First-principles data

| formula | space group | method | electron mass (at 17° from the normal to the bc plane) [m_e] | electron mass (along b) [m_e] | electron mass (at 17° from c) [m_e] |
|---|---|---|---|---|---|
| monoclinic Mn1 Na4 O6 Te1 | #5 | r2SCAN+U | 0.44 | 0.45 | 0.47 |